First-principles data

fragmentation of gaseous B(OH2) into B⁻ and H2O upon electron attachment
functional: r2SCAN-D4//ωB97X-D3(BJ)
remark: not checked against measurements; the neutral has a lower form
thermochemical threshold energy at 0 K: -0.20 eV

InGaZnO4 in #10, point defect N_O, Ga and Zn ordered in rows, charge +1, spin 1, on the O site with 2 Ga and 2 Zn at a mean 1.99 Å, about Cs symmetry, nucleus: Ga with 4 O at 1.87 to 2.19 Å and 1 N at 1.95 Å, 1.95 Å from the atom with the most spin
functional: DD-PBE0 on HSE06 geometries
remark: this charge is never the stable one
quadrupole coupling eQVzz/h of ⁶⁹Ga: 12.0 MHz
net spin on the atom (in its Voronoi cell): -0.007 electrons